We ran r²SCAN on Li13In3 (Fd-3m) and found that its mean atoms-in-molecules (AIM) basin volume for Li is 4.3 Å^3 and its mean atoms-in-molecules (AIM) basin volume for In is 79.0 Å^3.